Calculated properties

DFT (PBEsol) predicts that rhombohedral Hf3ZrW2N6 [R3, No. 146] has a density of states within about 0.4 eV of the Fermi level of 0.384 states/eV per atom.
DFT (PBE) gives tetragonal Sn3Si [P-4m2, No. 115] a density of states within about 0.4 eV of the Fermi level of 0.436 states/eV per atom.
DFT (PBE) predicts that trigonal VCo2Si6 [P-3m1, No. 164] has a density of states within about 0.4 eV of the Fermi level of 0.427 states/eV per atom.
r2SCAN meta-GGA predicts that cubic CsRb3 [Fm-3m, No. 225] has a density of states within about 0.4 eV of the Fermi level of 0.911 states/eV per atom.